Simulation summary

Q: What does ωB97M-V//ωB97X-D3(BJ) give for the gas-phase dissociative ionization e⁻ + Ni(CO)(PF3) → Ni(PF3)⁺ + CO + 2 e⁻ (remark: not checked against measurements; far from the other functionals)?
A: The thermochemical onset at 0 K is 8.69 eV.

Q: What does B2GP-PLYP-D3(BJ)//ωB97X-D3(BJ) give for the gas-phase dissociative electron attachment e⁻ + CF3CF2CH3 → CF3CF2CH2⁻ (much stretched) + H (parent molecule: 1,1,1,2,2-pentafluoropropane) (remark: not checked against measurements)?
A: The thermochemical onset at 0 K is 2.65 eV.

Task: estimate the r2SCAN-D4//ωB97X-D3(BJ) result for the gas-phase dissociative electron attachment e⁻ + InH2(NEt2) → InH(NEt2) + H⁻ (remark: not checked against measurements).
Answer: thermochemical onset at 0 K 2.21 eV

Task: estimate the r2SCAN-D4//ωB97X-D3(BJ) result for the gas-phase ion-pair formation e⁻ + HfCl3(SMe) → HfCl2(SMe)⁺ (rearranged) + Cl⁻ + e⁻ (remark: not checked against measurements).
Answer: thermochemical onset at 0 K 8.92 eV

Q: What does CCSD(T)//ωB97X-D3(BJ) give for the gas-phase ion-pair formation e⁻ + MeNHNH2 → NHMe⁺ (rearranged) + NH2⁻ + e⁻ (parent molecule: methylhydrazine) (remark: not checked against measurements)?
A: The thermochemical onset at 0 K is 7.89 eV.

Q: What does ωB97M-V//ωB97X-D3(BJ) give for the gas-phase dissociative ionization e⁻ + PtMe3(OH) → PtMe2(OH) + CH3⁺ + 2 e⁻ (remark: not checked against measurements)?
A: The thermochemical onset at 0 K is 11.81 eV.

Q: What does ωB97M-V//ωB97X-D3(BJ) give for the gas-phase dissociative electron attachment e⁻ + SnMe2I2 → SnMe2I⁻ + I (remark: not checked against measurements)?
A: The thermochemical onset at 0 K is 0.28 eV.

Task: estimate the r2SCAN-D4//ωB97X-D3(BJ) result for the gas-phase electron-impact dissociative ionization e + NbCl5(NH3) → NbCl4(NH3)⁺ + Cl + 2e (remark: not checked against measurements).
Answer: thermochemical onset at 0 K 10.33 eV

Task: estimate the ωB97M-V//ωB97X-D3(BJ) result for electron-impact dissociative attachment of AuCl3 gas forming AuCl2 and Cl⁻ (remark: not checked against measurements).
Answer: thermochemical onset at 0 K -2.29 eV

Q: What does B2GP-PLYP-D3(BJ)//ωB97X-D3(BJ) give for the gas-phase dissociative ionization e⁻ + SiMe3(OMe) → SiMe2(OMe)⁺ + CH3 + 2 e⁻ (remark: not checked against measurements)?
A: The thermochemical onset at 0 K is 9.81 eV.

Q: What does r2SCAN-D4//ωB97X-D3(BJ) give for the gas-phase ion-pair formation e⁻ + GaH2(SMe) → GaH2⁺ + SMe⁻ + e⁻ (remark: not checked against measurements)?
A: The thermochemical onset at 0 K is 8.93 eV.

Q: What does PBE0-D3(BJ)//ωB97X-D3(BJ) give for the gas-phase dissociative electron attachment e⁻ + Sc(SiH3)Cl2 → ScCl2⁻ + SiH3 (remark: not checked against measurements)?
A: The thermochemical onset at 0 K is 0.93 eV.

Q: What does PBE0-D3(BJ)//ωB97X-D3(BJ) give for the gas-phase ion-pair formation e⁻ + SiCl2 → SiCl⁺ + Cl⁻ + e⁻ (remark: not checked against measurements)?
A: The thermochemical onset at 0 K is 8.33 eV.

Task: estimate the PBE0-D3(BJ)//ωB97X-D3(BJ) result for the gas-phase dissociative ionization e⁻ + InBr3(SMe2) → InBr3 + Me2S⁺ + 2 e⁻ (remark: not checked against measurements).
Answer: thermochemical onset at 0 K 9.57 eV

Task: estimate the B2GP-PLYP-D3(BJ)//ωB97X-D3(BJ) result for dissociative electron ionisation of an isolated AlH3(OH2) molecule into AlH3⁺, neutral H2O and 2 outgoing electrons (remark: not checked against measurements).
Answer: thermochemical onset at 0 K 11.05 eV

Task: estimate the CCSD(T)//ωB97X-D3(BJ) result for the gas-phase dissociative electron attachment e⁻ + InMe(SiH3) → In(SiH3)⁻ + CH3 (remark: not checked against measurements).
Answer: thermochemical onset at 0 K 0.46 eV

Q: What does PBE0-D3(BJ)//ωB97X-D3(BJ) give for the gas-phase ion-pair formation e⁻ + MoCl3(NCMe) → MoCl3⁻ + MeCN⁺ + e⁻ (NCMe: acetonitrile) (remark: not checked against measurements)?
A: The thermochemical onset at 0 K is 10.20 eV.

Task: estimate the r2SCAN-D4//ωB97X-D3(BJ) result for the gas-phase ion-pair formation e⁻ + Si2H4 → Si2H3⁺ + H⁻ + e⁻ (parent molecule: disilene) (remark: not checked against measurements).
Answer: thermochemical onset at 0 K 10.32 eV

Q: What does CCSD(T)//ωB97X-D3(BJ) give for the gas-phase ion-pair formation e⁻ + SbHMe → SbMe⁺ + H⁻ + e⁻ (remark: not checked against measurements)?
A: The thermochemical onset at 0 K is 9.82 eV.

Task: estimate the CCSD(T)//ωB97X-D3(BJ) result for the gas-phase DEA reaction MoOBr + e⁻ → MoBr⁻ + O (remark: not checked against measurements; some of this molecule's thresholds have a large triples correction).
Answer: thermochemical onset at 0 K 4.94 eV

Q: What does B2GP-PLYP-D3(BJ)//ωB97X-D3(BJ) give for the gas-phase dissociative electron attachment e⁻ + HCOOH → HOCO + H⁻ (parent molecule: formic acid) (remark: not checked against measurements)?
A: The thermochemical onset at 0 K is 3.65 eV.

Q: What does ωB97M-V//ωB97X-D3(BJ) give for the CF3⁺ + B + 2e⁻ fragmentation channel of gas-phase B(CF3) under electron ionization (remark: not checked against measurements)?
A: The thermochemical onset at 0 K is 12.37 eV.

Q: What does ωB97M-V//ωB97X-D3(BJ) give for the gas-phase DEA reaction MoF2 + e⁻ → MoF⁻ + F (remark: not checked against measurements; a ground state's spin is unsure)?
A: The thermochemical onset at 0 K is 4.38 eV.

Task: estimate the PBE0-D3(BJ)//ωB97X-D3(BJ) result for the gas-phase DEA reaction GeFCl + e⁻ → GeCl⁻ + F (remark: not checked against measurements).
Answer: thermochemical onset at 0 K 3.98 eV

Q: What does ωB97M-V//ωB97X-D3(BJ) give for the gas-phase dissociative ionization e⁻ + i-Si4H10 → SiH(SiH3)2⁺ + SiH3 + 2 e⁻ (remark: not checked against measurements)?
A: The thermochemical onset at 0 K is 10.44 eV.

Task: estimate the B2GP-PLYP-D3(BJ)//ωB97X-D3(BJ) result for the gas-phase dissociative electron attachment e⁻ + ZnMe2(NCMe) → ZnMe(NCMe)⁻ (as loosely held pieces) + CH3 (NCMe: acetonitrile) (remark: not checked against measurements).
Answer: thermochemical onset at 0 K 2.05 eV

Q: What does CCSD(T)//ωB97X-D3(BJ) give for the gas-phase dissociative electron attachment e⁻ + CHF=CH → CHFC + H⁻ (parent molecule: 2-fluorovinyl radical) (remark: not checked against measurements)?
A: The thermochemical onset at 0 K is 3.28 eV.

Task: estimate the PBE0-D3(BJ)//ωB97X-D3(BJ) result for the gas-phase DEA reaction GeF3Br + e⁻ → GeF2Br⁻ + F (remark: not checked against measurements).
Answer: thermochemical onset at 0 K 1.27 eV

Task: estimate the PBE0-D3(BJ)//ωB97X-D3(BJ) result for the gas-phase dissociative ionization e⁻ + SbCl2(OMe) → SbCl(OMe) + Cl⁺ + 2 e⁻ (remark: not checked against measurements).
Answer: thermochemical onset at 0 K 16.52 eV

Task: estimate the B2GP-PLYP-D3(BJ)//ωB97X-D3(BJ) result for electron-impact dissociative attachment of MoCl4(NH2) gas forming MoCl3(NH2) and Cl⁻ (remark: not checked against measurements).
Answer: thermochemical onset at 0 K -0.87 eV

Task: estimate the PBE0-D3(BJ)//ωB97X-D3(BJ) result for the gas-phase dissociative electron attachment e⁻ + MgH(OEt) → Mg(OEt) + H⁻ (remark: not checked against measurements).
Answer: thermochemical onset at 0 K 2.20 eV

Q: What does ωB97M-V//ωB97X-D3(BJ) give for the gas-phase ion-pair formation e⁻ + HfCp2(OMe)2 → HfCp2(OMe)⁺ + OCH3⁻ + e⁻ (remark: not checked against measurements)?
A: The thermochemical onset at 0 K is 8.24 eV.